Computed values

compound & symmetry & system & method & result & experiment \\
\hline
SrPd₃Zn₂(213̄0) surface & P6/mmm & - & DFT-r2SCAN & γ_surf 1.24 J/m^2 & - \\
Sc₇Rh₂Se₂(011) surface & Imm2 & - & DFT-r2SCAN & γ_surf 0.92 J/m^2 & - \\
wurtzite MgTe & - & - & DFT-HSE06 & computed band-gap energy 3.30 eV & band gap = 3.49 eV (β, wurtzite, direct) \\
MgCd₂ZnSe₄ & I4̄ & - & Boltzmann equation in r2SCAN+rVV10 & coherence fraction κ_C/(κ_P + κ_C) at 300 K from r2SCAN BTE calculations 2.00 %; lattice thermal conductivity anisotropy ratio κ_max/κ_min at 300 K (BTE, r2SCAN) 1.09; lowest directional κ_L at 300 K (r2SCAN, phonon BTE) 4.80 W/(m·K); mean relative phonon linewidth at 300 K (BTE, r2SCAN) 1.50 %; orientation-averaged phonon thermal conductivity at 300 K from r²SCAN Boltzmann transport calculations 5.07 W/(m·K) & - \\
Sc₃MoN₄ & I4̄3m & - & HSEsol & computed band-gap energy 1.56 eV & - \\
warwickite-type MgGaO(BO₃) & - & - & G0W0 from r2SCAN (with r2SCAN's spin-orbit coupling added) & computed smallest direct gap from G0W0 with spin-orbit coupling 6.57 eV; computed energy of the minimum direct gap above E_g in G₀W₀ with SO coupling 0.03 eV & - \\
Ba₃GaN₃ & P6₃/m & - & Boltzmann equation in the hybrid HSE06 & coherence (tunnelling) conductivity normalised to total κ_L at 300 K (HSE06 + BTE) 10.87 %; anisotropy factor κ_lat(max)/κ_lat(min) at T = 300 K from the BTE with the HSE06 hybrid functional 1.84; smallest eigenvalue of κ_lat (HSE06, phonon BTE, T = 300 K) 1.73 W/(m·K); avg. phonon linewidth/frequency (300 K, BTE, HSE06) 3.39 %; directionally averaged HSE06 κ_L at 300 K 2.22 W/(m·K) & - \\
CsBe4P3 & P4/mmm & - & r2SCAN+rVV10 & shear modulus μ 47 GPa; elastic modulus 111 GPa & - \\
Rb₄SnO₃ & Pbca & - & HSEsol & atomic volume 23.8 Å3/atom & - \\
Rh₃Sn₄ & C2/m & - & Ziman's formula (on r2SCAN's electron-phonon coupling, with PBEsol's spin-orbit correction) & phonon-limited TCR at 300 K (r2SCAN, including any SOC correction) 0.346 % per K & - \\
LiTi₃O₆(401) surface & Cm & - & DFT-r2SCAN & γ_surf 0.98 J/m^2 & - \\
CuGa₃P₂Se₂ & P4̄m2 & temperature: 600, carriers: holes, doping: 19 & AMSET, without screening, in r2SCAN with spin-orbit coupling & hole mobility at 600 K (AMSET) 19 cm² V⁻¹ s⁻¹; thermoelectric power from AMSET for 10¹⁹ holes/cm³ at 600 K 484 μV/K; maximum p-type power factor at 600 K from AMSET 26.2 μW/(cm K²) & - \\
SrErZn₄ & P6/mmm & - & linear response in r2SCAN & e-ph coupling parameter λ from the r²SCAN meta-GGA 0.39 & - \\
MgCd2Te3 & Imm2 & - & DFT-HSE06 & computed band-gap energy 2.13 eV & - \\
Sr₇W₄O₁₉ & C2/m & - & DD-r2SCANH with spin-orbit coupling & computed band-gap energy 5.10 eV & - \\
Cu₂GeO₃ & Cmc2₁ & - & Boltzmann equation in r2SCAN & coherence fraction κ_C/(κ_P + κ_C) at 300 K from r2SCAN BTE calculations 15.75 %; lattice thermal conductivity anisotropy ratio κ_max/κ_min at 300 K (BTE, r2SCAN) 1.64; lowest directional κ_L at 300 K (r2SCAN, phonon BTE) 1.68 W/(m·K); mean relative phonon linewidth at 300 K (BTE, r2SCAN) 4.26 %; directionally averaged lattice contribution to the thermal conductivity at 300 K (DFT, r2SCAN) 2.1 W/(m·K) & - \\